| Formula | Space group | System | Method | Remark | log₁₀ solubility of Ar (Ar/host atomic ratio) at 100 °C | log₁₀ solubility of Ar (Ar/host atomic ratio) at 400 °C | log₁₀ solubility of Ar (Ar/host atomic ratio) at 800 °C |
|---|---|---|---|---|---|---|---|
| RhSi | Pnma | interstitial Ar, Ar takes a site of Si and pushes that atom out, under 1 bar of Ar, if no compound forms | RPBE on rescaled r2SCAN geometries | not checked against measurements; the small cell strains the interstitial, raising its energy | -132.3 | -76.5 | -50.6 |
| Ni$_{3}$Si (trinickel silicide) | Pm$\bar{3}$m, no. 221 | Ar$_{\mathrm{i}}$, kick-out configuration with Ar on the Si site, P_Ar = 1 bar, in the absence of compound formation | r²SCAN | not checked against measurements; the lowest interstitial has a host atom off its site, which may take a high barrier to reach; in the undisturbed crystal it would dissolve less, bind to vacancies more strongly and perhaps move faster; the small cell strains the interstitial, raising its energy | -165.6 | -94.2 | -61.1 |